First-principles data

We ran HSE06 ΔSCF on r2SCAN+rVV10 geometries on a C atom (bonded to H, 2 C and Ru, and to Si of the surface) of intact adsorbed (benzene)(1,3-cyclohexadiene)ruthenium on dehydrated amorphous SiO2 with strained, exposed Si sites and 1.4 free OH/nm² (coverage 0.69 per nm²) (remark: its lab check passed, but had no case like this; one small patch, and a learned potential made the glass; the surface is metastable, as it has a lower form) and found that its BE(C 1s) relative to E_vac of the surface prior to adsorption (single-line experimental calibration) is 291.16 eV.